PW91 gives a free-standing 2D crystal of O4Sn3Sr a ΔH_f of -1.64 eV per atom.
GFN1-xTB (tight binding) predicts that AlGaP2 in #156 (pressure: 0.5 GPa) has a cell volume per atom of 21.8 Å^3/atom.
optB88-vdW predicts that zirconium tribromide in #193 has a cell volume per atom of 30.8 Å^3/atom.
GGA-PBE predicts that FeMnNi2P2 in #31 (uniaxially strained by -1% along [100]) has a unit-cell parameter a of 3.459 Å, a unit-cell parameter b of 5.694 Å, a c of 6.760 Å, a density of 7.237 g/cc, a mean nearest-neighbour distance of 2.221 Å and a min. Mn–1NN distance of 2.296 Å.
PW91 gives CaMnO3 in Pm-3m (remark: not the ground state; doubtful: it includes the strain energy of another functional's geometry) an energy per atom referenced to the P63/mmc structure of 0.68 meV/atom.
HSE gives a free-standing 2D crystal of CdCl4Mn (strained +3.6% along both in-plane axes) a conduction band minimum below the vacuum level of 3.40 eV.
GGA-PBEsol gives GeO4Zr in #65 a Debye temperature from elastic constants of 648.1 K and a directional harmonic mean hole mass ⟨1/m_h*⟩⁻¹ of 1.686 m_0.
GGA-PBE gives dihafnium sulfide in #194 (biaxially strained by +1% in the (11-20) plane, cell otherwise fixed) a calculated band gap of 0.00 eV.